With PBE, we obtain for an ultrathin sheet of CuI (uniaxially strained in-plane by +3%, normal to a shortest lattice vector, remaining dimensions unchanged) an energy relative to the unstrained cell of 2.817 meV/atom and a uniaxial stress, positive in tension of 0.796 N/m.

Calculations on VSnSe4 (P3m1) (-3% biaxial strain in the (0001) plane) with PBE+D3(BJ) yield a lattice constant a of 3.535 Å, a lattice constant c of 12.18 Å, a density of 6.115 g/cm³, a mean distance to the nearest neighbour of 2.588 Å, a shortest distance from Se to its first shell of neighbours of 2.519 Å and a longest distance from Se to its first shell of neighbours of 2.656 Å.